First-principles data

Calculations on Sn diffusion along the Σ9 (221)[1-10] STGB in fcc Rh with r2SCAN (remark: this method missed its lab check) yield a Sn–V pair migration energy along [1-10] (Rh sites) of 1.54 eV, a Sn–V pair migration energy along [11-4] (Rh sites) of 1.84 eV, an Em of the Sn interstitial/interstitialcy along [1-10] of 0.95 eV and an Em of the Sn interstitial/interstitialcy along [11-4] of 1.48 eV.